{"formula": "NbVSe4", "sg": "P21/c, monoclinic", "xc": "r²SCAN+D3(BJ)-ATM", "net magnetic moment [μB/atom]": 0.33}
{"formula": "Hf3NbFe8", "sg": "P3m1", "case": "+1.6% uniaxial strain along [0001]", "xc": "DFT (PBE)", "net magnetic moment [μB/atom]": 0.99}
{"formula": "NiCo2Al2", "sg": "P3m1", "xc": "WC", "net magnetic moment [μB/atom]": 0.36}
{"formula": "V2Hf2Pb4O13", "sg": "Imm2, orthorhombic", "xc": "DFT (r2SCAN)", "net magnetic moment [μB/atom]": 0.00}
{"formula": "Mn9Ca4O17", "sg": "C2, monoclinic", "xc": "PBE+U", "net magnetic moment [μB/atom]": 1.23}
{"formula": "FeLaO3", "sg": "Pm-3m, cubic", "case": "same cell size and shape as LaAlO3", "xc": "DFT (PBEsol)", "net magnetic moment [μB/atom]": 0.51, "observed": "unstrained FeLaO3 (orthorhombic perovskite, Pnma): saturation moment per atom 0.0088 μB (single crystal, in a saturating field, weak ferromagnetic moment of canted antiferromagnet, bulk)"}
{"formula": "CrTaN2", "sg": "P3m1, trigonal", "xc": "DFT (PBEsol)", "net magnetic moment [μB/atom]": 0.32}
{"formula": "Fe6LuGe3Si3", "sg": "P-6m2, hexagonal", "xc": "vdW-DF-C09", "net magnetic moment [μB/atom]": 0.51}